MS-B86bl gives a neutral La-site vacancy (14-fold site) in La5Pd2Au intermetallic in I4/mcm, tetragonal (32-site supercell) a density of states within about 0.4 eV of the Fermi level of 1.129 states/eV per atom.

r2SCAN meta-GGA predicts that S substituting for P in BaIr8P4 in P-1 (1 in 8) has a density of states within about 0.4 eV of the Fermi level of 0.392 states/eV per atom.

HSE06 hybrid DFT predicts that a Ru atom occupying a Ti lattice site (6-fold site) in ε-TiO (1 out of 18) (remark: doubtful: the cell isn't fully relaxed) has a density of states within about 0.4 eV of the Fermi level of 0.162 states/eV per atom.

r2SCAN+SOC predicts that a W atom occupying a Nb lattice site (site 4 of 4) in tantalum niobium carbide Ta2Nb4C3 in Cm, monoclinic (1 out of 12) has a density of states within about 0.4 eV of the Fermi level of 0.321 states/eV per atom.